Simulation summary

| Formula | Space group | Case | Functional | Ionization energy [eV] |
|---|---|---|---|---|
| CdZn4Te5 | P3m1 | (11-20) surface | r2SCAN+rVV10 | 5.51 |
| eitelite Na₂Mg(CO₃)₂(0001) | - | - | r²SCAN | 4.97 |
| ordered MgSe₀.₈S₀.₂(105) | Immm | - | r²SCAN | 5.64 |
| AgZnB₄C₁₆N₁₆(112) | C2/m | - | r2SCAN+rVV10 | 8.71 |
| cubic Y₂O₃(111) | Ia3̄ | - | r2SCAN+U+rVV10 | 5.69 |
| Ba₃Ge₂S₇(100) | P2₁/c | - | r2SCAN+rVV10 | 5.40 |
| BaCd₂V₂O₈(101̄1) | P3̄ | - | r2SCAN+U | 6.78 |
| SiTe(010) | Cmc2₁ | - | r2SCAN+D4 | 4.67 |